Ga2PAs (C2/m), (100) surface, 13.1 Å film / PBE / ionization energy 4.47 eV